Simulation summary

the ordered Si$_{0.5}$Sn$_{0.5}$ (10$\bar{1}$0) surface (No. 164) (slab thickness 7.3 Å, H-passivated) was studied in HSE06 hybrid DFT, where its electron affinity equals 3.4 eV.